DFT-PBEsol gives Rh8H7 (space group Fm-3m) a shear modulus of 69 GPa and a Young's modulus of 190 GPa.